amorphous InGaZnO4, Ga atom (bonded to 5 O; to 4 O without the defect; 3.04 Å from the defect) at interstitial H (charge -1; as H on metal; nearest metals Ga at 1.7 Å, Zn at 1.7 Å, Ga at 3.0 Å, In at 3.3 Å and Ga at 3.4 Å) by HSE06 on r²SCAN geometries (remark: such values missed their lab check; a learned potential made the glass; the structure isn't a minimum in HSE06; usually not the lowest form at this charge) => ⁷¹Ga C_Q 20.3 MHz
amorphous Ga2O3, Ga atom (bonded to 5 O; 3.71 Å from the defect) at an O vacancy holding one H (charge -1; as H on metal; the missing O was bonded to 3 Ga; nearest metals Ga at 1.7 Å, Ga at 1.8 Å, Ga at 2.5 Å, Ga at 3.0 Å and Ga at 3.7 Å) by HSE06 on r²SCAN geometries (remark: such values missed their lab check; a learned potential made the glass; metals trap two of the electrons, and in HSE06 such forms are almost never as stable as charge +1) => ⁷¹Ga C_Q 10.6 MHz